Calculated properties

| Compound | Space group | System | Theory | Remark | Result |
|---|---|---|---|---|---|
| ZrPt₆Zn₅(010) surface | Cmmm | d_slab = 18.0 Å | r2SCAN+SOC | - | density of states within about 0.2 eV of the Fermi energy 0.418 states/eV per atom |
| Ca₂Pb₄Te₂Se₃S | Pmmm | - | PBEsol | - | electron effective mass m* 0.19 m0 |
| La4AgZn2Al | R-3m | - | PET-MAD-S 1.6 (machine-learned potential) | - | E_form -0.33 eV atom⁻¹ |
| W3Ag2 | C2/m | (001) surface, 7.9 Å film | r²SCAN | - | WF 4.33 eV |
| In₃Al₂N₄As(112̄0) surface | R3m | d_slab = 3.5 Å | PBEsol | - | surface energy γ 0.81 J/m² |
| YNi₄Sb₂ | P4₂/mnm | neutral Sb vacancy defect, supercell size: 28 atoms | HSEsol | - | density of states within about 0.4 eV of the Fermi energy 0.491 states/eV per atom |
| InB₄N₄P | R3m | - | PBEsol | - | c33 445.4 GPa; c44 124.9 GPa; Poisson's ratio (Voigt–Reuss–Hill average) 0.286 |
| Ir5Ni | P4/mmm | - | r²SCAN | - | density of states within about 0.4 eV of the Fermi energy 1.020 states/eV per atom |
| YAuSi | Pnma | neutral H at an interstitial site, 24-atom supercell, elemental reference states | HSE06 | doubtful: it includes the strain energy of another functional's geometry | formation energy 0.00 eV |
| WTa₂Ru₅ | Fmm2 | - | PET-OMat-S (machine-learned potential) | - | Debye temperature from elastic constants 325.5 K |
| Pd2Ag5 | C2/c | (001) surface, 3.7 Å film | HSE06 | doubtful: it includes the strain energy of another functional's geometry | surface energy γ 1.13 J/m² |
| Ir2Ni | Pnma | neutral Ir vacancy (site 1 of 2), 24-atom cell | r²SCAN | - | average outward breathing displacement of the defect's nearest neighbours -0.031 Å; largest displacement of a host atom 0.060 Å |